DFT results

With r²SCAN, we obtain for the Hᵢ-Te_As complex in zinc-blende gallium arsenide (F4̄3m, cubic) (charge state 0, C_3v symmetry) a bond length H-Ga (at the defect, 64-site cell, one k-point) of 1.610 Å and a net spin moment of 0 μB.